DFT results

r²SCAN run on Cu3 Ga4 La2 Sn1 (P-4m2, No. 115) finished: La 5d partial density of states at the Fermi level per eV per La atom = 0.67, La 4f partial density of states at the Fermi level per eV per La atom = 0.080, Cu 3d partial density of states at the Fermi level per eV per Cu atom = 0.11, Ga 4s partial density of states at the Fermi level per eV per Ga atom = 0.034, Ga 4p partial density of states at the Fermi level per eV per Ga atom = 0.31, Sn 5s partial density of states at the Fermi level per eV per Sn atom = 0.027